First-principles data

MACE-MPA-0 (machine-learned potential) run on NiCoOsSi₆ in P3m1, No. 156 finished: formation energy = -0.4 eV/atom
r²SCAN run on Y3CF5 in P-62m finished: lattice constant a = 6.542 Å, lattice constant c = 3.503 Å, density = 4.780 g/cm³, mean distance to the nearest neighbour = 2.273 Å
GGA-PBEsol run on ordered Sn₀.₅Si₀.₅O₂ in P2, No. 3, +1.5% uniaxial deformation along [100] finished: lattice constant a = 5.825 Å, lattice constant b = 5.230 Å, lattice constant c = 8.369 Å, density = 4.160 g/cm³, mean distance to the nearest neighbour = 1.720 Å, shortest distance from Si to its first shell of neighbours = 1.626 Å
GGA-PBEsol run on VMn₃Ag₂O₈ in R3̄m, No. 166 finished: formation energy = -1.5 eV/atom